crystal	symmetry	functional	ΔHf [eV atom⁻¹]	experiment
monoclinic Ga4BeS7	No. 5	r2SCAN	-0.9	-
MgO2	I4/mcm	r2SCAN	-1.6	MgO2 (Pa-3): formation enthalpy = -148.9 kcal/mol (298 K)
monoclinic In4CaSrSb2As2	No. 11	HSE06+D3	-0.6	-
monoclinic Ge3TeSe2	No. 12	r2SCAN+rVV10	-0.2	-
rhombohedral Ga3Cd2Sr3KGe18	No. 146	r2SCAN+rVV10	-0.2	-
rhombohedral Al3Ni2Si	No. 160	r2SCAN	-0.5	-
tetragonal CuAg2SbTe4	No. 121	r2SCAN+rVV10	0.0	-
CsHgBr3	Pm-3m	r2SCAN+rVV10	-1.2	-
rhombohedral TiPb4Ge3O12	No. 160	r2SCAN	-1.4	-
monoclinic LaNa3B2S6	No. 14	HSE06	-1.2	-
cubic Au3Ge5P6	No. 217	r2SCAN+rVV10	-0.1	-
cubic Re4PbO12	No. 229	r2SCAN	-1.7	-
zinc-blende manganese sulfide	-	r2SCAN	-1.1	formation enthalpy = -1.03 eV/atom (β, sphalerite, 298 K)
monoclinic AlBe8Mg2LiN8	No. 12	HSE06	-1.1	-
trigonal Al4GaAs5	No. 156	HSE06	-0.6	-
ZnAlNOF6	P3	r2SCAN+D3	-2.4	-